First-principles data

Q: What does transition-state theory on r2SCAN+rVV10 give for the etch step (*N)2(*NH)Si(OH) + HF(g) + NH3(g) → (*N)2(*NH)SiF + H2O(g) + NH3(g) (HF replacing OH, with NH3 as the proton's relay) on β-phase Si3N4 (0001) surface functionalized with OH at 6.0 groups/nm² and NH at 6.0 groups/nm² (1.50 nm² cell) (remark: this method missed its lab check on barriers; a higher saddle may lie on the way; a lower path may exist; a proton is already shared or passed in the adsorbed state; the saddle covers only a later part of the step; the surface is metastable, as it has a lower form)?
A: The log10 of the rate constant of crossing the barrier in s⁻¹ (from the adsorbed state, 25 °C) is -12.5, the log10 of the rate constant of crossing the barrier in s⁻¹ (from the adsorbed state, 250 °C) is -1.7 and the log10 of the rate constant of crossing the barrier in s⁻¹ (from the adsorbed state, 600 °C) is 4.2.

Q: What does transition-state theory on r2SCAN+rVV10 give for the reaction O-Ti(OtBu)3* + H2O → O-Ti(OH)(OtBu)2* + tBuOH (co-reactant's ligand exchange; following O-H* + Ti(OtBu)4 → O-Ti(OtBu)3* + tBuOH; the grafted Ti is bonded to one O of the surface) on (101) face of α-cristobalite (SiO2) bearing 4.9 single silanols (≡Si–OH) per square nanometre (1.63 nm² cell) (remark: this method missed its lab check on barriers; a higher saddle may lie on the way; the products lie above the transition state)?
A: The log10 of the rate constant of crossing the barrier in s⁻¹ (from the adsorbed state, 300 °C) is 8.2 and the log10 of the rate constant of crossing the barrier in s⁻¹ (from the adsorbed state, 400 °C) is 8.7.